First-principles data

Compound	Space group	System	Method	Remark	Result
Y5Pd4Ga	P4/mmm, No. 123	neutral point defect B_i, 40-atom supercell, referenced to the pure elements	r2SCAN+rVV10	-	defect formation enthalpy ΔHf 0.86 eV
NbW3S3Se5	Cm	neutral Se vacancy (site 5 of 5), 24-atom cell, from the pure elements	vdW-DF-cx	doubtful: it includes the strain energy of another functional's geometry	defect formation enthalpy ΔHf 2.76 eV
RhAg8	I4/mmm	(001) surface, 8.1 Å film	r2SCAN+SOC	doubtful: it includes the strain energy of another functional's geometry	surface formation energy 1.14 J m⁻²
cadmium carbodiimide (CdCN2)	R-3m, No. 166	point defect Mn_Cd, 1/13 substitution	HSE06+SOC	-	calculated largest eigenvalue gap in the neighborhood of the Fermi level 3.380 eV; calculated HOMO-LUMO energy gap ΔEHL 3.380 eV; total spin moment ms of the cell 4.998 Bohr magnetons; maximum atom-resolved spin moment 4.545 Bohr magnetons; maximum on-site orbital magnetic moment (absolute value) 0.000 Bohr magnetons
(110) V4Mo5 surface	C2/m, No. 12	3.7 Å slab	HSE06	doubtful: it includes the strain energy of another functional's geometry	surface formation energy 3.18 J m⁻²
CaRh3Ga2	P6/mmm	neutral H interstitial, 36-atom cell, from the pure elements	r2SCAN+D3(BJ)-ATM	-	defect formation enthalpy ΔHf -0.58 eV
Mg2GaAl3O8	R3m	neutral Mg vacancy (6-fold site), 56-atom cell, from the pure elements	HSE06	doubtful: it includes the strain energy of another functional's geometry	defect formation enthalpy ΔHf 9.72 eV
NiCu2AgAl	Pm, No. 6	-	EAM (force field)	-	K0 114 GPa
CaP	P-62m	Sn substituting for P (site 1 of 2), 1 in 18	PBEsol	doubtful	total spin moment ms of the cell 0.497 Bohr magnetons; maximum atom-resolved spin moment 0.063 Bohr magnetons
(100) SrIn2Bi surface	Pmmn, No. 59	9.7 Å slab	MS0	-	electronic density of states near the Fermi level (within about 0.2 eV) 0.338 states/eV per atom
TaSnPtS6	P1, No. 1	-	r2SCAN+rVV10	doubtful: the cell's symmetry or starting geometry may have kept it from a lower structure	lattice parameter a 3.537 angstrom; lattice parameter b 5.699 angstrom; c-axis lattice parameter 9.550 angstrom
Pt2Si	P31m	-	PBEsol	-	lattice parameter a 6.475 angstrom; c-axis lattice parameter 3.561 angstrom
stannite Ag2CdGeSe4	I-42m	(100) surface, 14.7 Å film	HISS+SOC	-	ionization energy 6.69 eV
OsHCl6	C2/m, No. 12	point defect Ir_Os, 1/4 substitution	rVV10	-	total spin moment ms of the cell 1 Bohr magnetons; maximum atom-resolved spin moment 1.542 Bohr magnetons
Pb3CdTe4	Cmmm	Li substituting for Pb (site 2 of 2), 1 in 12	optB88-vdW	doubtful: it includes the strain energy of another functional's geometry	substitution energy E_sub -0.20 eV
B5PAs3Sb	R3m, No. 160	-	PBEsol	-	electron effective mass m* 0.32 m₀
SrCaGa2	-	(010) slab, film thickness ~8 Å, plane indexed on the ordered lattice, Cd replacing the outermost Ca atoms	r²SCAN	-	electron work function 3.38 eV
(100) Ba4As2O surface	I4mm, No. 107	7.6 Å slab	PBEsol	-	electron work function 2.54 eV
(001) wolframite indium orthoniobate surface	-	10.3 Å slab	optB86b-vdW	-	calculated minimum direct band gap 2.714 eV
BaSr2Zn	P4mm, No. 99	neutral point defect V_Zn, 32-atom supercell, referenced to the pure elements	optB88-vdW	doubtful: it includes the strain energy of another functional's geometry	defect formation enthalpy ΔHf 0.89 eV
InGa2P3	P2	neutral P vacancy (next to 3 Ga and 1 In), 24-atom cell	HSE06	-	calculated largest eigenvalue gap in the neighborhood of the Fermi level 0.538 eV
YNi4ZnSn2	R-3m, No. 166	-	SevenNet-0 (machine-learned potential)	without LO-TO splitting	highest optical phonon frequency at Γ 220 cm-1
HfGa7	Fm-3m, No. 225	point defect Pb_Ga (next to 12 Ga), 1/28 substitution	SG4	doubtful: it includes the strain energy of another functional's geometry	substitution energy E_sub 0.81 eV
(100) CaNi4Sb2 surface	P4_2/mnm, No. 136	3.8 Å slab	PBEsol	-	calculated energy gap 0.00 eV